DFT results

Calculations on Ir_Ni in NiSi(010) (Ni/Si-terminated, site depth 1.6 Å) (lattice parameters b < a < c) with rev-vdW-DF2 yield an Ir z-coordinate relative to the top atoms of the clean slab (positive towards vacuum) of -1.51 Å, an off-site displacement of Ir of 0.14 Å, a nearest-neighbor Ir–Si distance of 2.35 Å, a nearest-neighbor Ir–Ni distance of 2.67 Å, a Bader charge of the iridium atom of -1.61 e and a greatest distance moved by a host atom of 0.17 Å.